DFT (r2SCAN) run on Ru2YGeP (space group I4mm), Ni dopant on a Ru site, 1 in every 10 substituted finished: substitutional energy = 0.50 eV